r2SCAN gives a substitutionally disordered alloy of (AgxCu1−x)2CdSiS4 (x = 0.375) (Pmn21) a mean nearest-neighbor Ag–S bond distance of 2.52 Å and a mean nearest-neighbor Cu–S bond distance of 2.32 Å.

r2SCAN predicts that the Ba2Ag(PO4)2(20-1) surface (C2/m) (Ba-terminated, with O beneath, from the bulk band edges) has an ionization energy of 4.44 eV.

HSE06 predicts that the BaIn2Se4(001) surface (Fddd) (terminated by half a plane of Ba, with Se, In2Se2, Se, Ba and Se beneath, from the bulk band edges) has an electron affinity χ of 2.12 eV.

r2SCAN gives the (110) surface of Sr2Cu3 (Cmcm) (ending in Sr over Sr and Cu) a surface energy of 0.80 J m-2.

r²SCAN with HSE06 band edges gives Ga on the Ti site (Ga_Ti) in Ga4TiO8 (C2/m) (in the growth environment that most promotes this defect) a defect formation energy E^f for a mid-gap Fermi level of 0.73 eV.

r²SCAN+rVV10 with HSE06 band edges predicts that Ba4In2Te2Se5 (P4/mbm) has a p-type doping limit above the VBM of 0.27 eV and an n-type doping limit (E_CBM − EF) of 0.58 eV.

r²SCAN+rVV10 predicts that a self-trapped hole polaron in Cd2TeSe (P-4m2) (remark: no self-trapped carrier was found) has an energy gain of the trapped state over the delocalized state of 0.00 eV.

r²SCAN with HSE06 band edges gives interstitial H in BaZn2(AsO4)2 (P21/c) (in the growth that favours it most) a defect formation energy E^f for a mid-gap Fermi level of 0.39 eV.

r²SCAN with HSE06 band edges gives Be on B's site in Sr3Ge2B6O16 (P-1) (site 2i at 0.27 0.74 0.3) (remark: further charges may be stable) a number of unpaired electrons (q = 0) of 1 and a number of unpaired electrons (q = -1) of 0.00.

HSE06 predicts that the wurtzstannite Cu2CdGeS4(110) surface (CdS-terminated, with CuS beneath, from the bulk band edges) has an ionization energy of 5.50 eV.

r2SCAN predicts that a self-trapped hole polaron in AlV3O9 (C2/c) has an energy gain of the trapped state over the delocalized state of 0.43 eV, an energy level above the valence band maximum of 1.08 eV, a lattice distortion energy of 0.65 eV and an activation energy for hopping of 0.17 eV.

HSE06 predicts that the MgCdO2(01-12) surface (R-3m) (O-terminated, with MgCd beneath, from the bulk band edges) has an ionization energy of 8.44 eV.

HSE06 predicts that a substitutional Si impurity at the In site neighboring the O self-interstitial (Si_In–O_i) in c-In2O3 has a metastable E(0/-1) - E_VBM of 1.84 eV and a metastable E_CBM - E(0/-1) of 0.76 eV.

HSE06 predicts that P on the In site (P_In) in InP has an E(+2/+1) - E_VBM of 0.99 eV, an E_CBM - E(+2/+1) of 0.36 eV, an E(+1/0) - E_VBM of 1.08 eV and an E_CBM - E(+1/0) of 0.27 eV.

r2SCAN predicts that the CuMnCrO4(001) surface (Imma) (Cu-terminated, with Mn2O4 beneath) has a work function of 4.43 eV.

HSE06 gives a substitutional Sb dopant neighboring an O interstitial defect (Sb_Ge–O_i) in Ge a pairing energy (Fermi level at the valence band maximum, isolated defects minus complex) of 0.00 eV, a pairing energy (Fermi level in the middle of the gap, isolated defects minus complex) of 0.00 eV, a pairing energy (Fermi level at the conduction band minimum, isolated defects minus complex) of 0.00 eV and a pairing energy (neutral pair from neutral constituents, isolated defects minus complex) of 0.00 eV.

r²SCAN with HSE06 band edges predicts that a substitutional W impurity at the Ta site (W_Ta) in AlTaO4 (Pbcn) has a number of unpaired electrons (q = +1) of 0.00, a number of unpaired electrons (q = 0) of 1, a number of unpaired electrons (q = -1) of 2 and a number of unpaired electrons (q = -2) of 3.

r2SCAN predicts that the Nb6Ni16Si7 G phase(100) surface (terminated by half a plane of Si, with Nb beneath) has a surface energy of 2.84 J m-2.

r2SCAN gives CaBiO3 (R3) a V/N of 14.8 Å3/atom.

r2SCAN gives the LuBiO2(10-11) surface (R-3m) (terminated by half a plane of Bi, with O beneath) a direction-averaged surface stress (tensile positive) of 0.6 N/m.

HSE06 gives the Cs2Li3I5(001) surface (C2/m) (terminated by half a plane of I, with I and Li beneath, from the bulk band edges) an electron affinity χ of 2.44 eV.

HSE06 gives Ga on Zr's site next to Ge on Zr's site in monoclinic ZrO2 (P21/c) (remark: shallow levels aren't counted) a lower limit of the stable charge-state range of -3 e.

CCSD(T) embedded in RPA+ predicts that Ni hopping between interstitial positions in zinc-blende BN (q=0) (remark: this method missed its lab check) has a migration energy barrier for 3D percolation of 1.45 eV.

r2SCAN gives the Mg6SeS5(111) surface (C2/m) (Mg2S2-terminated, with Mg2SeS beneath) a direction-averaged surface stress (tensile positive) of 0.7 N/m.

r2SCAN predicts that the Ba2LaAg5S6(31-1) surface (C2/m) (S-terminated, with Ag beneath) has a surface energy of 0.45 J m-2.

r2SCAN predicts that a dilute Mn impurity in kagome Fe3Sn2 (remark: it replaces Fe) has a solution enthalpy at the solid solubility limit of 0.00 eV, a volume difference relative to the pure host of 1.5 Å³ per solute atom and a μ_solute of 3.2 μ_B.

HSE06 predicts that Ra on In's site in Ra2In2O5 (Ima2) (site 4b at 0.25 0.56 0.02) (remark: further charges may be stable) has an E(0/-1) - E_VBM of 0.83 eV and an E_CBM - E(0/-1) of 1.06 eV.

r²SCAN with HSE06 band edges gives an Ag interstitial defect (Ag_i) in AlN (in the growth environment that most promotes this defect) a defect formation energy E^f for a mid-gap Fermi level of 8.98 eV.

HSE06 gives Te2O3F2 (P-1) a calculated monolayer band gap of 4.85 eV.

r²SCAN+rVV10 gives the Sb17S27(001) surface (P1) (terminated by 2.5 S (out of 3 S), with 3 Sb beneath) a work function of 5.12 eV.

r²SCAN+U gives a neutral vacancy on the O sublattice (V_O) in Fe2(HPO3)3 (P63/m) (12i site at (0.16, 0.73, 0.58), O-rich conditions) a change in total magnetization of 0.0 μ_B.

r²SCAN with HSE06 band edges gives a substitutional Mg impurity at the Al site (Mg_Al) in GaAl2N3 (Cm) (crystallographic site 2a located at 0.39, 0, 0.28) (remark: further charges may be stable) an E(0/-1) - E_VBM of 0.85 eV and an E_CBM - E(0/-1) of 3.83 eV.